Calculated properties

crystal  system  functional  remark  result
interstitial Cl in the Rh(110) subsurface  1.6 Cl nm⁻², minimum-energy site for 2.15 Å ≤ depth ≤ 4.3 Å  r²SCAN+rVV10 on rescaled rev-vdW-DF2 geometries  the same calculation in rev-vdW-DF2 missed its lab check on pure metals; metastable, as a structure with a displaced host atom lies over 1 eV lower  ΔE_abs = E(host + Cl) + ½ E(H2, gas) − E(host) − E(HCl, gas) 6.31 eV; energy relative to adsorbed Cl 7.84 eV
subsurface carbon occupying an interstitial position in Al-terminated Al3Ti(110)  1.4 C nm⁻², minimum-energy site for 2.15 Å ≤ depth ≤ 5 Å  r²SCAN+rVV10 on rescaled rev-vdW-DF2 geometries  the same calculation in rev-vdW-DF2 missed its lab check on pure metals  E_abs (C reference: CH4(g) − 2 H2(g), exothermic if < 0) 1.59 eV; energy relative to adsorbed C -0.80 eV
subsurface interstitial N under the Cu(110) surface  1.8 N atoms/nm², most stable site 2.15 to 4.3 Å deep  r²SCAN+rVV10 on rescaled rev-vdW-DF2 geometries  the same calculation in rev-vdW-DF2 missed its lab check on pure metals  E_abs = E(host + N) − E(host) − [E(NH3, gas) − 3/2 E(H2, gas)] 2.94 eV; energy relative to adsorbed N 1.18 eV
interstitial boron just below the Co/Si-terminated (110) surface of CoSi2  1.2 × 10¹⁴ B atoms/cm², most stable position down to a depth of 2.15 Å  rev-vdW-DF2  this method missed its lab check on pure metals; a host atom moved far off its site  E_abs = E(host + B) − E(host) − [E(BH3, gas) − 3/2 E(H2, gas)] -0.20 eV; energy relative to adsorbed B 0.01 eV